Computed values

Q: What does PBEsol ΔSCF on r2SCAN+rVV10 geometries give for a C atom (in C4H10Ga; bonded to 3 H and C; one of 2 alike) of reacted GaEt3 (split into C4H10Ga (on O) and C2H5 (on Si)) on dried amorphous SiO2, with strained, exposed Si and 1.4 free OH per nm² (coverage 0.69 per nm²) (remark: its lab check passed, but had no case like this; one small patch, and a learned potential made the glass; the surface is metastable, as it has a lower form; other products may be lower)?
A: The C 1s XPS peak position on a binding-energy scale zeroed at the adsorbate-free surface's vacuum level and calibrated with one measured line is 290.24 eV.